formula  symmetry  case  theory  remark  result
interstitial F atom just below the stepped (211) surface of iridium  -  least tightly bound of 7 adsorbed F per cell (9.6 per nm²), incorporated at its most favorable site 2.15 to 4.3 Å into the slab, with the others kept on the surface  r²SCAN+rVV10 on rescaled rev-vdW-DF2 geometries  the same calculation in rev-vdW-DF2 missed its lab check on pure metals  energy difference ΔE with respect to F at the surface adsorption site 6.00 eV
loss of N(CH3)2 from adsorbed Al(N(CH3)2)(CH3), giving Al(CH3)* + N(CH3)2* on Al-terminated D023-ZrAl3(110)  -  -  harmonic transition-state theory on rev-vdW-DF2  this method missed its lab check on barriers  log10 kf(200 °C) in s⁻¹ 5.7; log10 kf(300 °C) in s⁻¹ 7.0; log10 kf(400 °C) in s⁻¹ 8.0; log10 of the site-normalized backward rate constant in s⁻¹ at unit coverages, 300 °C 6.2
wet-etch step in which HF in water breaks the Ga-As bond of the GaAs cluster model Ga(OH)2(H2O)-AsH2  -  microsolvated by 6 extra waters, 1 mol/L etchant, metal binds the entering ligand first  ωB97M-V/SMD//B3LYP-D4  this method missed its lab check; the change with temperature is unreliable; the metal has fewer neighbors than in many solids, so may react far more easily than its film; the metal may hold too few waters; ωB97M-V's barriers on metals are below measured ones  largest free energy barrier at 80 °C measured from the reactants or any preceding minimum 74.7 kJ mol⁻¹; log₁₀(k_TST/s⁻¹) per bond (80 °C, [etchant] = 1 M) 1.8
pristine Cu2O (111) facet  -  Al atom (in C4H10Al; bonded to 2 C, and to 2 O of the surface) of reacted AlEt3 (split into C4H10Al (on Cu and O) and C2H5O (with O from the slab, with no bond to the surface)), surface concentration Γ = 0.81 nm⁻²  r²SCAN ΔSCF on r²SCAN+rVV10 geometries  its lab check passed, but had no case like this; another termination may be more stable; the surface is metastable, as it has a lower form; its calibration, in a metal, may not carry over; other products may be lower  Al 2p3/2 binding energy (referenced to the vacuum level of the adsorbate-free surface, calibrated to one measured line) 78.37 eV
gaseous GaMe2(hmds)  -  name: (bis(trimethylsilyl)amido)dimethylgallium  PBE0-D3(BJ)//ωB97X-D3(BJ)  not checked against measurements  first adiabatic ionization energy 7.43 eV; EA_adiab 0.18 eV; anion vertical detachment energy 1.34 eV
Si diffusion along the (11-24)[1-100] symmetric tilt grain boundary in hcp Ru  -  -  r²SCAN  this method missed its lab check  migration energy of the substitutional silicon–ruthenium vacancy complex along [1-100] 2.06 eV; migration energy of the substitutional silicon–ruthenium vacancy complex along [22-4-3] 1.48 eV; silicon interstitial or interstitialcy migration barrier in the [1-100] direction 2.69 eV; silicon interstitial or interstitialcy migration barrier in the [22-4-3] direction 2.22 eV
Al(Me-amd)Cl2 adsorbed on Al/Cu-terminated θ-CuAl2(101)  -  Me-amd: N,N'-dimethylacetamidinate  rev-vdW-DF2  some starts fell apart, so it may be short-lived  nearest surface Cu distance from adsorbate Al 2.36 Å; d_min(Al_ads-Al_surf) 3.05 Å; nearest surface Al distance from adsorbate N 1.94 Å; nearest surface Al distance from adsorbate Cl 2.48 Å; length of the longest C-N bond within the adsorbed species 1.48 Å; d_C–C of the adsorbed species 1.50 Å
Si2N2O  Cmc21  sinoite structure, axes c < b < a, in tension along [100], other stresses relaxed  r²SCAN  past the first instability in r2SCAN; on a coarse k-mesh that may miss the band edges  bandgap at the r2SCAN peak stress 0.92 eV